We ran DFT (r2SCAN) on CaZrCo$_{4}$P$_{4}$ (space group P4/mmm, tetragonal) and found that its bulk modulus K is 148 GPa. We ran r²SCAN+rVV10 on Pt$_{2}$IrSe$_{6}$ (space group C2/m, monoclinic) and found that its bulk modulus K is 55 GPa. When Hf2S3 (space group Cc) is calculated with DFT (r2SCAN), the bulk modulus K is 89 GPa. We ran DFT (r2SCAN) on Ca$_{2}$Ni$_{3}$GaGe$_{4}$ (space group P-4m2, tetragonal) and found that its bulk modulus K is 99 GPa. We ran DFT (r2SCAN) on ordered AgGa$_{0.5}$Al$_{0.5}$ (space group Pmm2, orthorhombic) and found that its bulk modulus K is 95 GPa. When YCuSe2 (space group P2/m) is calculated with DFT (r2SCAN), the bulk modulus K is 60 GPa. When Fe$_{5}$Pt (space group Cmmm, orthorhombic) is calculated with DFT (r2SCAN), the bulk modulus K is 191 GPa. When ZnNiP$_{2}$O$_{7}$ (space group P2$_{1}$/c, monoclinic) is calculated with r²SCAN+U, the bulk modulus K is 131 GPa. When SrMgAu$_{2}$Ge$_{2}$ (space group P-3m1, trigonal) is calculated with DFT (r2SCAN), the bulk modulus K is 72 GPa. We ran DFT (r2SCAN) on Ca$_{4}$P$_{6}$N$_{12}$S (space group I-43m, cubic) and found that its bulk modulus K is 148 GPa. When SrScMgPt$_{2}$ (space group I-4m2, tetragonal) is calculated with DFT (r2SCAN), the bulk modulus K is 82 GPa. When V$_{4}$SiSe$_{4}$S$_{4}$ (space group F-43m, cubic) is calculated with DFT (r2SCAN), the bulk modulus K is 55 GPa. We ran r²SCAN+rVV10 on palladium disulfide (space group C2/m, monoclinic) and found that its bulk modulus K is 48 GPa. We ran DFT (r2SCAN) on Cu2Ga2Se3S (space group C2) and found that its bulk modulus K is 73 GPa. We ran DFT (r2SCAN) on HfTiMnRh (space group P4mm) and found that its bulk modulus K is 194 GPa. When Cr$_{3}$MnRh$_{4}$ (space group I4/mmm, tetragonal) is calculated with DFT (r2SCAN), the bulk modulus K is 183 GPa. When YIrH$_{6}$ (space group R-3m, rhombohedral) is calculated with DFT (r2SCAN), the bulk modulus K is 85 GPa. When NiMnP$_{2}$O$_{7}$ (space group C2, monoclinic) is calculated with r²SCAN+U, the bulk modulus K is 137 GPa. We ran DFT (r2SCAN) on Hf2Pd2AlBi (space group I-42d, tetragonal) and found that its bulk modulus K is 125 GPa. When LaPt$_{4}$Au (space group F-43m, cubic) is calculated with DFT (r2SCAN), the bulk modulus K is 176 GPa. When C$_{9}$H$_{9}$BN$_{6}$O$_{3}$ (space group P6$_{3}$/m, hexagonal) is calculated with r²SCAN+rVV10, the bulk modulus K is 17 GPa. When HfMoGe (space group Pnma, orthorhombic) is calculated with DFT (r2SCAN), the bulk modulus K is 188 GPa. We ran DFT (r2SCAN) on Sr$_{2}$Ni$_{3}$GaGe$_{4}$ (space group P-4m2, tetragonal) and found that its bulk modulus K is 90 GPa. We ran DFT (r2SCAN) on Zr$_{5}$AgIn$_{4}$ (space group P4/mmm, tetragonal) and found that its bulk modulus K is 102 GPa.